First-principles data

crystal  symmetry  functional  formation energy per atom [eV per atom]
Li2PaSe3  Immm  r2SCAN  -1.56
Ca₃Fe₂Cu₂As₄  P2/c  r2SCAN  -0.78
CsNaMg₂As₂  P4mm  r²SCAN+rVV10  -0.78
Nd₄Ga₂O₉  P2₁/c  r2SCAN  -3.16
Sr₂Pd₃PtSb₄  P4̄m2  r2SCAN  -0.83
CsTlSeO₃  P3̄m1  r2SCAN  -1.25
Ba₂Mn₂S₅  C2/m  r2SCAN  -1.54
Zr₆As₂N  C2/m  r2SCAN  -1.15
EuHgPb  P6₃mc  r2SCAN  -0.58
ScRuZn  Imma  r2SCAN  -0.43
Y₂Ni₃  Fdd2  r2SCAN  -0.34
C9H13Cl2CoNS2  P-1  r²SCAN+rVV10  -0.20
Cs₄CdU₃O₁₂  Im3̄m  r2SCAN  -2.76
CrPSe₃S  C2/m  r²SCAN+rVV10  -0.47
Ba₂SrTe₃  Immm  r²SCAN+rVV10  -2.08
Li₂Au₅Cd  I4/mmm  r2SCAN  -0.37
Na₂AuSb  Cmcm  r²SCAN+rVV10  -0.51
Zr₂Cu₂Sn  P4/mbm  r2SCAN  -0.38
LaFe₅Ga₇  Imm2  r2SCAN  -0.24
K2GeSe4  P21/c  r²SCAN+rVV10  -0.88
Li3Bi7S12  C2/m  r2SCAN  -0.66
Zr₂PdGa₃  P6₃/mmc  r2SCAN  -0.69
MgVIr₂  P4/mmm  r2SCAN  -0.54
K₃NpPu₂O₉  Cm  r²SCAN+U  -2.85